DFT results

Mo4 Ta4 W3 (space group C2/m) was studied in r2SCAN+SOC (remark: doubtful: it includes the strain energy of another functional's geometry), where its formation enthalpy equals -0.10 eV per atom.
Ir1 Mg6 Zn1 (space group I4/mmm) was studied in HSE06, where its K0 equals 57 GPa.
Ba1 Pb4 Te5 (space group Immm) was studied in MS1 (remark: doubtful: it includes the strain energy of another functional's geometry), where its formation enthalpy equals -0.66 eV per atom.
Within HSE06, a (100) slab of Hf8 Sn1 (space group I4/mmm) (9.5 Å film) is found to have a calculated bandgap energy of 0.00 eV.
Bi substituting for Ni in δ-Al3Ni2 (space group P-3m1) (1 in 12) was studied in HSE06, where its substitution energy equals 4.28 eV.
Within PBEsol, a neutral Sn-on-Co antisite in Fe2CoSn (space group F-43m) (32-atom cell, from the pure elements) is found to have a formation enthalpy of 2.84 eV.
Within WC, a (100) slab of Hf1 Se2 Sn1 Te2 (space group C2/m) (12.4 Å film) is found to have a work function φ of 5.52 eV.
C2 I6 Si1 Y6 (space group C2/m) was studied in r2SCAN+D3(BJ) (remark: doubtful), where its electron band mass equals 0.50 m_0.
A Pb-for-Sb substitution in Sb2 Si1 Y4 (space group I-42d) (1 in 8) was studied in HSEsol, where its D(E) averaged from about 0.4 eV below to about 0.4 eV above EF equals 0.668 states/eV per atom.
Within r2SCAN, a Ni-for-Ge substitution in Ge1 Sc3 Te2 (space group C2/c) (1 in 6) is found to have a D(E) averaged from about 0.4 eV below to about 0.4 eV above EF of 0.385 states/eV per atom.
Ge2 O5 Sr1 (space group P-1) was studied in DD-r2SCANH, where its calculated widest gap in the density of states around EF equals 5.804 eV and its calculated E_LUMO − E_HOMO equals 5.804 eV.
Mg6ZnInGa (space group P-62c) was studied in PBEsol, where its formation enthalpy equals -0.10 eV per atom.
Within HSE06, Ge3 Nb3 Ta2 Ti1 (space group R3) is found to have a formation enthalpy of -0.06 eV per atom.
Within BLYP, Al1 C1 Co2 Y1 (space group Cmcm) is found to have a D(E) averaged from about 0.4 eV below to about 0.4 eV above EF of 0.621 states/eV per atom.
A (100) slab of Cl4 Cs2 O2 Os1 (space group I4/mmm) (10.8 Å film) was studied in r2SCAN+rVV10, where its surface energy equals 0.20 J/m2.
GaAlO2 (space group R-3m) was studied in r2SCAN, where its length of lattice vector a equals 2.801 Å and its lattice parameter c equals 18.18 Å.